First-principles data

formula; system; theory; remark; segregation energy from a substitutional site in bulk CuAl2 (negative if bound) [eV]
Sn-for-Al substitution at the (112)[1-10] symmetric tilt grain boundary in the θ phase CuAl2; substituting for Al 2.0 Å from the boundary plane, one solute atom per 0.83 nm²; DFT-r2SCAN; not checked against measurements; 0.04